First-principles data

[r2SCAN+rVV10] Au2Ba3As4 (C2/m, monoclinic): interband imaginary permittivity ε″ at 0.5 eV = 44, interband imaginary permittivity ε″ at 0.75 eV = 23, interband imaginary permittivity ε″ at 1 eV = 10, interband imaginary permittivity ε″ at 1.25 eV = 6.3, interband imaginary permittivity ε″ at 1.5 eV = 8.4, interband imaginary permittivity ε″ at 2 eV = 9.6
[r2SCAN] Ti4LaN6 (Cmcm, orthorhombic): interband imaginary permittivity ε″ at 3 eV = 13, interband imaginary permittivity ε″ at 5 eV = 9.0
[r2SCAN] Hf2Ir3Si (R-3m): interband imaginary permittivity ε″ at 3 eV = 14, interband imaginary permittivity ε″ at 5 eV = 11
[r2SCAN] CoMoTi2 (P4/mmm, tetragonal): interband imaginary permittivity ε″ at 3 eV = 20, interband imaginary permittivity ε″ at 5 eV = 11
[r2SCAN] In8SnBi2 (Immm): interband imaginary permittivity ε″ at 0.5 eV = 161, interband imaginary permittivity ε″ at 0.75 eV = 110, interband imaginary permittivity ε″ at 1 eV = 83, interband imaginary permittivity ε″ at 1.25 eV = 69, interband imaginary permittivity ε″ at 1.5 eV = 51, interband imaginary permittivity ε″ at 2 eV = 23
[r2SCAN] AuAgSr2P2 (P-6m2, hexagonal): interband imaginary permittivity ε″ at 0.5 eV = 8.7, interband imaginary permittivity ε″ at 0.75 eV = 4.9, interband imaginary permittivity ε″ at 1 eV = 4.0, interband imaginary permittivity ε″ at 1.25 eV = 3.5, interband imaginary permittivity ε″ at 1.5 eV = 3.6, interband imaginary permittivity ε″ at 2 eV = 4.5
[r2SCAN] Zn2Sr (Imma, orthorhombic): interband imaginary permittivity ε″ at 0.5 eV = 80, interband imaginary permittivity ε″ at 0.75 eV = 55, interband imaginary permittivity ε″ at 1 eV = 31, interband imaginary permittivity ε″ at 1.25 eV = 21, interband imaginary permittivity ε″ at 1.5 eV = 17, interband imaginary permittivity ε″ at 2 eV = 22
[r2SCAN+rVV10] La3SbSe2 (P-3m1, trigonal): interband imaginary permittivity ε″ at 0.5 eV = 33, interband imaginary permittivity ε″ at 0.75 eV = 8.5, interband imaginary permittivity ε″ at 1 eV = 3.6, interband imaginary permittivity ε″ at 1.25 eV = 2.1, interband imaginary permittivity ε″ at 1.5 eV = 2.3, interband imaginary permittivity ε″ at 2 eV = 5.1
[r2SCAN] SnNbTiN (P-6m2, hexagonal): interband imaginary permittivity ε″ at 0.5 eV = 60, interband imaginary permittivity ε″ at 0.75 eV = 51, interband imaginary permittivity ε″ at 1 eV = 32, interband imaginary permittivity ε″ at 1.25 eV = 32, interband imaginary permittivity ε″ at 1.5 eV = 24, interband imaginary permittivity ε″ at 2 eV = 15
[r2SCAN] PtMg8Ge2 (C2/m, monoclinic): interband imaginary permittivity ε″ at 0.5 eV = 41, interband imaginary permittivity ε″ at 0.75 eV = 28, interband imaginary permittivity ε″ at 1 eV = 29, interband imaginary permittivity ε″ at 1.25 eV = 40, interband imaginary permittivity ε″ at 1.5 eV = 36, interband imaginary permittivity ε″ at 2 eV = 29
[r2SCAN] Pt2TiCa (P4/mmm, tetragonal): interband imaginary permittivity ε″ at 0.5 eV = 24, interband imaginary permittivity ε″ at 0.75 eV = 47, interband imaginary permittivity ε″ at 1 eV = 48, interband imaginary permittivity ε″ at 1.25 eV = 23, interband imaginary permittivity ε″ at 1.5 eV = 13, interband imaginary permittivity ε″ at 2 eV = 18
[r2SCAN] Nb2Y2C3 (C2/m, monoclinic): interband imaginary permittivity ε″ at 0.5 eV = 14, interband imaginary permittivity ε″ at 0.75 eV = 24, interband imaginary permittivity ε″ at 1 eV = 26, interband imaginary permittivity ε″ at 1.25 eV = 20, interband imaginary permittivity ε″ at 1.5 eV = 18, interband imaginary permittivity ε″ at 2 eV = 14
[r2SCAN] Zn7Cu2Ni2 (Imm2, orthorhombic): interband imaginary permittivity ε″ at 3 eV = 12, interband imaginary permittivity ε″ at 5 eV = 6.4
[r2SCAN] GaIr5 (Cmmm, orthorhombic): interband imaginary permittivity ε″ at 3 eV = 21, interband imaginary permittivity ε″ at 5 eV = 9.1
[r2SCAN+rVV10] AlPtSrBa (R3m, rhombohedral): interband imaginary permittivity ε″ at 3 eV = 2.8, interband imaginary permittivity ε″ at 5 eV = 3.3
[r2SCAN] Zn11In (I41/amd): interband imaginary permittivity ε″ at 0.5 eV = 154, interband imaginary permittivity ε″ at 0.75 eV = 118, interband imaginary permittivity ε″ at 1 eV = 93, interband imaginary permittivity ε″ at 1.25 eV = 74, interband imaginary permittivity ε″ at 1.5 eV = 68, interband imaginary permittivity ε″ at 2 eV = 34
[r2SCAN] AlCoZr4 (I422, tetragonal): interband imaginary permittivity ε″ at 0.5 eV = 131, interband imaginary permittivity ε″ at 0.75 eV = 77, interband imaginary permittivity ε″ at 1 eV = 48, interband imaginary permittivity ε″ at 1.25 eV = 34, interband imaginary permittivity ε″ at 1.5 eV = 26, interband imaginary permittivity ε″ at 2 eV = 19
[r2SCAN] Sn2CuPdBa (P4/nmm, tetragonal): interband imaginary permittivity ε″ at 3 eV = 6.7, interband imaginary permittivity ε″ at 5 eV = 6.3
[r2SCAN] BiCu2Sc2 (P4/mbm, tetragonal): interband imaginary permittivity ε″ at 3 eV = 15, interband imaginary permittivity ε″ at 5 eV = 7.3
[r2SCAN] YSc2CBi (P4/mmm): interband imaginary permittivity ε″ at 3 eV = 9.7, interband imaginary permittivity ε″ at 5 eV = 10
[r2SCAN] Sn3PtRh2Y3 (P-62m, hexagonal): interband imaginary permittivity ε″ at 3 eV = 15, interband imaginary permittivity ε″ at 5 eV = 8.6
[r2SCAN] PtSi (P4/nmm, tetragonal): interband imaginary permittivity ε″ at 0.5 eV = 19, interband imaginary permittivity ε″ at 0.75 eV = 20, interband imaginary permittivity ε″ at 1 eV = 21, interband imaginary permittivity ε″ at 1.25 eV = 19, interband imaginary permittivity ε″ at 1.5 eV = 17, interband imaginary permittivity ε″ at 2 eV = 17
[r2SCAN] SnAl3Au4Sr2 (P-4m2, tetragonal): interband imaginary permittivity ε″ at 3 eV = 5.3, interband imaginary permittivity ε″ at 5 eV = 5.2
[r2SCAN] Ag2Ti (P4/nmm, tetragonal): interband imaginary permittivity ε″ at 3 eV = 7.1, interband imaginary permittivity ε″ at 5 eV = 4.8
[r2SCAN] Pd4Sr2Sb3 (Cmce, orthorhombic): interband imaginary permittivity ε″ at 3 eV = 10, interband imaginary permittivity ε″ at 5 eV = 7.1
[r2SCAN] Zn3Ni2Yb (P6/mmm, hexagonal): interband imaginary permittivity ε″ at 0.5 eV = 106, interband imaginary permittivity ε″ at 0.75 eV = 58, interband imaginary permittivity ε″ at 1 eV = 37, interband imaginary permittivity ε″ at 1.25 eV = 20, interband imaginary permittivity ε″ at 1.5 eV = 14, interband imaginary permittivity ε″ at 2 eV = 12
[r2SCAN] Mg2PtGa2 (C2/m): interband imaginary permittivity ε″ at 0.5 eV = 80, interband imaginary permittivity ε″ at 0.75 eV = 56, interband imaginary permittivity ε″ at 1 eV = 40, interband imaginary permittivity ε″ at 1.25 eV = 28, interband imaginary permittivity ε″ at 1.5 eV = 21, interband imaginary permittivity ε″ at 2 eV = 15
[r2SCAN] MoV5Ge2 (P-4m2, tetragonal): interband imaginary permittivity ε″ at 3 eV = 23, interband imaginary permittivity ε″ at 5 eV = 8.4
[r2SCAN] InCu3Pd4 (P4/mmm, tetragonal): interband imaginary permittivity ε″ at 0.5 eV = 39, interband imaginary permittivity ε″ at 0.75 eV = 27, interband imaginary permittivity ε″ at 1 eV = 29, interband imaginary permittivity ε″ at 1.25 eV = 26, interband imaginary permittivity ε″ at 1.5 eV = 23, interband imaginary permittivity ε″ at 2 eV = 17
[r2SCAN] Rh3RuZr4 (P4/mmm, tetragonal): interband imaginary permittivity ε″ at 3 eV = 13, interband imaginary permittivity ε″ at 5 eV = 12
[r2SCAN] orthorhombic MnCoSi (Pnma): interband imaginary permittivity ε″ at 0.5 eV = 16, interband imaginary permittivity ε″ at 0.75 eV = 20, interband imaginary permittivity ε″ at 1 eV = 27, interband imaginary permittivity ε″ at 1.25 eV = 28, interband imaginary permittivity ε″ at 1.5 eV = 29, interband imaginary permittivity ε″ at 2 eV = 25
[r2SCAN] Ca2GaSn2 (C2/m): interband imaginary permittivity ε″ at 0.5 eV = 45, interband imaginary permittivity ε″ at 0.75 eV = 27, interband imaginary permittivity ε″ at 1 eV = 28, interband imaginary permittivity ε″ at 1.25 eV = 20, interband imaginary permittivity ε″ at 1.5 eV = 20, interband imaginary permittivity ε″ at 2 eV = 21